DFT results

gaseous CoCl2(NMe3), name: dichloro(trimethylamine)cobalt / B2GP-PLYP-D3(BJ)//ωB97X-D3(BJ) (remark: not checked against measurements; a ground state's spin is unsure) / adiabatic ionization energy (the cation is in loosely held pieces): 8.87 eV
ordered Hf0.5Zr0.5O2 in Pc, monoclinic, Ta_Hf–H_i center, polar orthorhombic phase, Hf and Zr in alternate (001) planes, charge 0, C1 symmetry, local vibrational mode: the 2nd highest of 3 / PBEsol at r²SCAN's lattice / harmonic wavenumber: 1235 cm-1
water attack on cluster-modeled SiGe (SiH2F-GeH3) with Si-Ge bond rupture in aqueous solution, associative reaction in pure water with 3 more waters included explicitly / ωB97M-V/SMD//B3LYP-D4 (remark: this method missed its lab check; ωB97M-V's barriers for Ge and SiGe are far above those from measured etch rates) / gas-phase electronic part of the Gibbs energy barrier at 25 °C: 99.2 kJ/mol / continuum solvation part of the Gibbs energy barrier at 25 °C: -65.9 kJ/mol / zero-point part of the Gibbs energy barrier at 25 °C: -0.6 kJ/mol / thermal enthalpy part of the Gibbs energy barrier at 25 °C: 0.9 kJ/mol / entropic (-TΔS) part of the Gibbs energy barrier at 25 °C: 36.5 kJ/mol
a single Ru adatom on Si(111), with one H on each top Si atom, including any reaction with the surface / r²SCAN+rVV10 (remark: this method missed its lab check; it reacts with the surface, and a lower structure may well be missing) / binding energy against the free atom (positive if bound): 4.12 eV